MACE-MPA-0 (machine-learned potential) gives W4Cr9 (R-3m, #166) a lowest ω_opt(Γ) (< 0 if imaginary) of 40.12 1/cm.

PBEsol+SOC gives L12 TiCo3 (Pm-3m) (+1.5% uniaxial strain along [111], other dimensions held) a net spin moment of 0.65 Bohr magnetons per atom.

SevenNet-l3i5 (machine-learned potential) gives ZnSiO3 (R32, #155) a bulk modulus of 202 GPa. Experiment gives ZnSiO3 (clinopyroxene P21/c) a bulk modulus of 68 GPa (high-pressure phase).

DFT-PBEsol gives Ba2TlSbO6 (R-3, #148) a heat of formation of -1.97 eV/atom.

hybrid DFT (HSE06) gives SrTa2O6 (P-31m) (+2.4% biaxial strain in the (10-10) plane) a lattice constant c of 5.472 Å, a ρ_calc of 6.728 g/cm3, an average nearest-neighbour interatomic distance of 2.053 Å, a d_min(O–first shell) of 1.984 Å, a distance from oxygen to the furthest atom in its first coordination sphere of 2.002 Å and a (10-10) out-of-plane strain of -1.673 %.

DFT-PBEsol predicts that inverse Heusler Ti2FeGa (F-43m, #216) (uniaxial strain ∥ [111]: +2.4%) has a cell volume per atom of 13.6 A^3/atom.

HSE06+BSE gives C14H24Sn2 (C2/m, #12) (using the C14H24Ge2 cell parameters) an E_b (lowest direct exciton) of 2.128 eV and an index of refraction at 589 nm (excitons included) of 1.797.

DFT (r2SCAN) gives MAX-phase Mo2GaC a unit cell dimension a of 3.063 Å, a lattice constant c of 13.07 Å, a ρ_calc of 8.557 g/cm3, an average nearest-neighbour interatomic distance of 2.275 Å, a d_min(Ga–first shell) of 2.749 Å and a distance from gallium to the furthest atom in its first coordination sphere of 3.063 Å. In experiments on it, a = 3.01, c = 13.18 Å (MAX phase) and the density is 8.79 g/cm³ (theoretical density from lattice parameters).

DFT-PBEsol predicts that Ir2Ni (Fmmm, #69) has a density of states within about 0.4 eV of the Fermi energy of 1.305 states/eV per atom.

GW (G0W0 from HSE06) predicts that ordered In0.75Ga0.25P0.5As0.5 (Cmm2, #35) has a calculated E_g^dir of 1.161 eV.

DFT-PBEsol gives ZnGa2SnO6 (R3, #146) a strong-absorption edge at α = 10 × 10⁴ cm⁻¹ of 3.535 eV, a reflectivity at 589 nm of 15.62 %, an index of refraction at 589 nm of 2.306, an extinction coefficient k at 589 nm of 0.027, an index of refraction at 193 nm of 2.368 and an extinction coefficient k at 193 nm of 0.753.

hybrid DFT (HSE06) gives NiPt (P2/m, #10) (uniaxial strain ∥ [001]: +3%) a calculated band gap E_g of 0.00 eV. In the lab, unstrained Pt0.5Ni0.5 (alloy, disordered fcc, Fm-3m) shows a band gap of 0 eV (a metal, no gap).